Computed values

Zn6S5Se in P3m1, no. 156 (-3% equibiaxial strain in (0001), other strain components zero) was studied in HSE06@PBE, where its theoretical band gap equals 2.9 eV.